Computed values

TeO2 (space group Ima2), (100) surface, 10.4 Å film | LAK (remark: doubtful: it includes the strain energy of another functional's geometry) | surface energy: 0.51 J/m²
Cd3Mg2STe4 (space group R3m), (11-20) face, 8.9 Å film | rSCAN (remark: doubtful: it includes the strain energy of another functional's geometry) | surface energy: 0.26 J/m²
Cr2W3V3 (space group Immm), (010) face, 10.7 Å film | HSE06 (remark: doubtful: it includes the strain energy of another functional's geometry) | surface energy: 3.44 J/m²
ullmannite-type BiIrSe, (001) face, 12.6 Å film | r2SCAN+D3(BJ)-ATM | surface energy: 1.18 J/m²